polar orthorhombic HfO$_{2}$ [Pca2$_{1}$], $\mathrm{Y_{Hf}}$-$\mathrm{C_{O}}$ associate, charge 0, spin 1/2, on the O site with 4 Hf at a mean 2.18 Å, about C1 symmetry, nucleus: Hf with 6 O at 2.06 to 2.24 Å and 1 C at 2.38 Å, 2.38 Å from the atom with the most spin by HSE06 (remark: the electron may be partly the host's own) -> N↑ − N↓ in the atom's Voronoi cell 0.053 electrons, s-orbital spin population in the atom's PAW sphere 0.002 electrons, p-orbital spin population in the atom's PAW sphere 0.004 electrons, d-orbital spin population in the atom's PAW sphere 0.039 electrons
O$_{3}$ on Cl-precovered Ru(0001) (5.9 Cl/nm²), periodic surface cell of 1.02 square nanometres by rev-vdW-DF2 (remark: an adsorbed state may be short-lived; it may split as it lands) -> d$_{min}$(O–Ru), adsorbate O to surface Ru 1.96 Å, longest O-O bond length in the adsorbate 1.41 Å
N at the O site near the Al$_{0.25}$Ga$_{0.75}$N(0001) interface with Al$_{2}$O$_{3}$ on top, amorphous Al$_{2}$O$_{3}$ on Al$_{0.25}$Ga$_{0.75}$N(000$\bar{1}$) (N face), interface no. 2, 1.7 Å from the interface into the Al$_{2}$O$_{3}$, site with 3 Al nearest neighbours by HISS (remark: one site in one model; a metastable level in HSE06; includes a wider rearrangement of the stack; not converged with the cell's size; the same calculation in HSE06 missed its lab check) -> (+2/+1) charge transition level above the VBM of Al$_{0.25}$Ga$_{0.75}$N 1.55 eV
gaseous PMe2, name: dimethylphosphorus by binary-encounter-Bethe (BEB) theory on G0W0 levels//ωB97X-D3(BJ) (remark: this method missed its lab check) -> total electron-impact ionization cross section at the peak 10.5 Å²
α-cristobalite SiO2(101) with 4.9 single silanols per nm², reaction O-Sn(iPr)(NMe2)2* + H2O → O-Sn(iPr)(NMe2)(OH)* + HNMe2 (co-reactant's ligand exchange; following O-H* + Sn(iPr)(NMe2)3 → O-Sn(iPr)(NMe2)2* + HNMe2; the grafted Sn is bonded to one O of the surface), 1.63 nm² cell by r2SCAN+rVV10 -> ZPE(TS) − ZPE(adsorbed reactants) -0.06 eV, zero-point energy of the transition state relative to that of the isolated reactants 0.06 eV, ZPE correction to the pre-reaction adsorption energy 0.12 eV, ΔZPVE from isolated reactants to isolated products 0.09 eV
amorphous indium-zinc oxide (1:2 In:Zn), Zn atom (bonded to 4 O; 3.24 Å from the defect) at an O vacancy (charge +2; the missing O was bonded to 2 In and 2 Zn; nearest metals In at 2.4 Å, Zn at 2.5 Å, Zn at 2.7 Å, In at 2.8 Å and Zn at 2.9 Å) by r2SCAN (remark: not checked against measurements; a learned potential made the glass; includes a lasting rearrangement of the glass; without the cell's charged background, about 0.2 eV higher per unit of positive charge; with the core hole its sign may differ) -> initial-state ΔBE(Zn 1s) vs. the Zn mean in the defect-free film 0.00 eV, change in the atom's initial-state Zn 1s binding energy on introducing the defect -0.17 eV
bare Mo(110), band of the rock of CH3 bonded to N (the 3rd highest in wavenumber of 4 such; one mode per cell) at the reacting site before the step NMe2* → NMe* + CH3* (earlier: NMe2 is adsorbed alone), 1.1 nm² cell by PBEsol (remark: such values missed their lab check in r2SCAN+rVV10) -> ω$_{harm}$ 1023 cm^-1
amorphous gallium-zinc oxide (1:2 Ga:Zn), Ga atom (neighbours O at 1.85, 1.89, 2.04 and 2.12 Å; H at 1.68 Å; nearest metal Zn at 2.92 Å; 1.68 Å from the defect) at an O vacancy holding one H (charge 0; as H on metal; the missing O was bonded to 1 Ga and 3 Zn; nearest metals Ga at 2.0 Å, Zn at 2.0 Å, Zn at 2.5 Å, Zn at 2.5 Å and Zn at 2.8 Å) by LAK on r2SCAN geometries (remark: a learned potential made the glass; this form is never the stable one in HSE06) -> s-orbital spin population in the atom's PAW sphere 0.002 electrons, p-orbital spin population in the atom's PAW sphere 0.004 electrons, d-orbital spin population in the atom's PAW sphere 0.001 electrons
AlGa$_{3}$P$_{4}$ [P$\bar{4}$3m], $\mathrm{Ti_{Ga}}$, atomically ordered alloy, growth limit most favourable to defect formation, titanium and gallium chemical potentials of -1.6 and 0 eV, respectively, measured from the elements by r2SCAN with HSE06 band edges (remark: not checked against measurements) -> defect formation energy ΔH$_{D}$,q (q = +1, E$_{F}$ = E$_{V}$) 1.11 eV, defect formation energy ΔH$_{D}$,q (q = 0, E$_{F}$ = E$_{V}$) 2.04 eV, defect formation energy ΔH$_{D}$,q (q = -1, E$_{F}$ = E$_{V}$) 3.79 eV, formation energy (E$_{F}$ = E$_{g}$/2) 2.04 eV
a Ge dangling bond (backed by three O) near the interface of nitrided GeO2 on Ge(001), 5.1 Å into the amorphous GeO2 from interface 1, total charge 0, reaction: Ge• + HF → Ge-F + H by HSE06 (remark: one path at one site in one model; the released atom ends up bonded, not free; an end point may not be fully relaxed; more than one step, with one saddle converged; not checked against measurements) -> forward barrier height 1.73 eV
reaction ScBr3* + Si* → ScBr2* + SiBr* on Sc/Si-terminated ScSi(010) (axes c < a < b) by optB88-vdW//rev-vdW-DF2 (remark: the same calculation in rev-vdW-DF2 missed its lab check) -> reaction barrier referenced to the separately adsorbed reactants 1.71 eV
rutile SnO2 [P42/mnm], Ti on Sn's site, net spin 1 μB at charge +1 and 0 μB at charge 0 by DD-r2SCAN (remark: such values missed their lab check) -> effective phonon frequency ħΩ for charge state +1 in the +1/0 configuration coordinate diagram 30 meV, Franck–Condon energy E$_{FC}$ in final charge state 0, from the ground-state geometry of initial charge state +1 1.38 eV, HR factor, q = 0, starting at the q = +1 geometry 38, effective phonon frequency ħΩ for charge state 0 in the +1/0 configuration coordinate diagram 32 meV, full width at half maximum of the emission band at 0 K for electron capture at charge +1 0.54 eV
a-In–Ga–Zn–O with cation ratio In:Ga:Zn = 5:1:3, Ga atom (bonded to 4 O; 3.51 Å from the defect) at an O vacancy (charge 0; the missing O was bonded to 2 In and 2 Zn; nearest metals Zn at 1.6 Å, Zn at 1.7 Å, In at 2.0 Å, In at 2.3 Å and Ga at 3.3 Å) by r2SCAN (remark: such values missed their lab check; a learned potential made the glass; the structure isn't a minimum in HSE06) -> gallium-71 quadrupolar coupling C_Q -8.6 MHz, quadrupole asymmetry parameter η 0.27
ZnTe [F$\bar{4}$3m], mode I cleavage on (100), cleaved between atomic layers 1.53 Å apart, one surface Zn-terminated and the other Te-terminated by r2SCAN+rVV10 on r2SCAN geometries (remark: not checked against measurements) -> σ$_{max}$ of the rigid traction–separation curve (estimated at the r²SCAN peak position) 16.7 GPa
clean Cu$_{2}$O(111) surface, Si atom (bonded to N and 3 C) of intact adsorbed SiMe3(NMe2), adsorption density 0.81 nm⁻² by r2SCAN ΔSCF on r2SCAN+rVV10 geometries (remark: its lab check passed, but had no case like this; another termination may be more stable; the surface is metastable, as it has a lower form) -> binding energy E$_{b}$ of the silicon 2p3/2 level with respect to the vacuum level of the surface without adsorbates (calibrated to one measured line) 106.31 eV
gaseous FeH2, name: iron dihydride by B2GP-PLYP-D3(BJ)//ωB97X-D3(BJ) (remark: this method's mean absolute error is over its lab check's limit; spin-contaminated) -> AEA 0.63 eV